Calculated properties

Q: What does optB88-vdW//r2SCAN+rVV10 give for tricarbonyl(trimethylenemethane)ruthenium adsorbed on a full inhibitor layer of acetylacetone (enol) (bound by Hacac + OH* → C5H7O2* + H2O; 2.0 per nm²) on non-crystalline TiO2 with 4.1 surface OH groups per square nanometer (cell footprint 1.46 nm²) (remark: not checked against measurements; one patch of a glass that a learned potential made)?
A: The molecular adsorption energy (negative if bound) is -1.04 eV.

Q: What does LAK + Boltzmann transport with a constant mean free path give for the lanthanum gallium bromide La3GaBr3 (Pm-3m) (r2SCAN lattice parameters and atomic positions) (remark: not checked against measurements; without dispersion, so weakly bound layers or chains may lie too far apart)?
A: The transverse orbital magnetoresistance Δρ/ρ (averaged over three axes, with field times mean free path at 100 T nm) is 1.3 %, the transverse orbital magnetoresistance Δρ/ρ (averaged over three axes, with field times mean free path at 1000 T nm) is 45 %, the longitudinal orbital magnetoresistance Δρ/ρ (averaged over three axes, with field times mean free path at 100 T nm) is 0.33 % and the longitudinal orbital magnetoresistance Δρ/ρ (averaged over three axes, with field times mean free path at 1000 T nm) is 3.8 %.

Q: What does r2SCAN+rVV10 on rev-vdW-DF2 geometries give for an ordered monolayer of the phosphonic acid C4H11O3P (R-PO(OH)2 → RPO3H* + ½ H2, R = butyl) on adsorbate-free Mo(110) surface (remark: this kind of calculation missed its lab check)?
A: The packing density with the lowest energy per molecule (out of 3.58, 4.09 and 4.77) is 4.77 molecules/nm².

Task: estimate the DFT-r2SCAN result for the fcc Cu(111) / Zr-terminated CrB-type ZrSi(010) junction (bottom-to-top order, commensurate at 15:6 surface unit cells, ≤1.5% strain, close-packed directions aligned) (remark: this method missed its lab check; an idealized interface; it has moments that may be an artifact).
Answer: work of adhesion (between the lower Cu and the upper ZrSi) 2.49 J/m²

Task: estimate the r2SCAN ΔSCF on r2SCAN+rVV10 geometries result for a C atom (in C5H7O2; bonded to O and 2 C, and to N of the surface; one of 2 alike) of reacted acetylacetone (enol) (split into C5H7O2 (on N and Si) and H (on N)) on bare β-Si3N4(0001) (coverage 0.67 per nm²) (remark: its lab check passed, but had no case like this; the surface is metastable, as it has a lower form; other products may be lower).
Answer: core-level C 1s binding energy (from the vacuum level of the adsorbate-free surface, calibrated to one measured line) 293.13 eV

Task: estimate the r2SCAN+rVV10 on r2SCAN geometries result for cleavage through a sheet of Pd on Cu sites in the (111) plane of Cu (Fm-3m) (4.52 Pd per nm² or 1 per 4 primitive cells of the plane, neutral cell, cut between atomic planes 2.06 Å apart) (remark: the same calculation in r2SCAN missed its lab check).
Answer: change in the relaxed work of separation per Pd atom (its segregation energy from the crystal to the new surface, negative if it embrittles) -0.12 eV and relative change in the relaxed work of separation (from the pure crystal's) -2.3 %

Q: What does RPBE//rev-vdW-DF2 give for CH3C(CH2)N* decomposition to CH3CCH2* + N* on the N termination of ε-TaN(10-11) (remark: not checked against measurements)?
A: The reaction energy (each species adsorbed separately) is -0.13 eV.

Task: estimate the HSE06 on r2SCAN geometries result for a Zn atom (bonded to 4 O; 2.76 Å from the defect) at interstitial H (charge +1; as a hydroxyl; nearest metals Zn at 2.4 Å, In at 2.5 Å, Zn at 2.8 Å, Zn at 2.9 Å and Ga at 3.2 Å) in amorphous InGaZnO4 of low density (4.75 g/cm³) (remark: such values missed their lab check; a learned potential made the glass; includes a lasting rearrangement of the glass).
Answer: quadrupole coupling C_Q of ⁶⁷Zn 24.0 MHz